[DFT-r2SCAN] Mg3 S4 Zr1 in P6_3/mmc: energy of formation = -1.68 eV per atom
[DFT-r2SCAN] Cu9Ga4 in P-43m: energy of formation = -0.12 eV per atom
[DFT-r2SCAN] As4 Fe5 in I4/m: energy of formation = -0.09 eV per atom
[DFT-r2SCAN] Cs2 Hf2 O6 Pb1 in P2_1: energy of formation = -2.67 eV per atom
[DFT-r2SCAN] WSeS in R3m: energy of formation = -0.75 eV per atom
[DFT-r2SCAN] O64 Ru1 Sn8 Zr23 in P-42m: energy of formation = -3.13 eV per atom
[r²SCAN+rVV10] Ag1 Al1 S2 in Pmc2_1: energy of formation = -0.88 eV per atom
[revTPSS] Cd1 Ga4 Pt4 Si3 in R3m: energy of formation = -0.45 eV per atom
[DFT-PBEsol] BaZn(PO4)F in P21/c: energy of formation = -2.62 eV per atom
[DFT-r2SCAN] Cs1 N35 Si14 Ta14 in P3: energy of formation = -1.18 eV per atom
[DFT-HSE06] Ba1 La1 N1 O5 Ti2 in Pmc2_1: energy of formation = -3.01 eV per atom
[DFT-r2SCAN] Ce1 Ni1 Sb1 in P6_3/mmc: energy of formation = -0.91 eV per atom